Computed values

Crystal  Symmetry  Case  Functional  Calculated smallest direct gap [eV]
(100) Rb2MgClBr3 surface  Immm  7.5 Å film  HSE06  4.784